WC gives the (110) surface of Mo2Cr (I4/mmm) (6.5 Å film) (remark: doubtful: it includes the strain energy of another functional's geometry) a surface energy of 3.14 J m-2.